First-principles data

| Formula | Space group | Functional | Remark | E_mix (ref. KI and KF, both Fm-3m) [meV/atom] |
|---|---|---|---|---|
| tetragonal K2IF | P4/mmm | PBE+D3(BJ) | doubtful: the cell and its end members may not have kept one structure | 283.1 |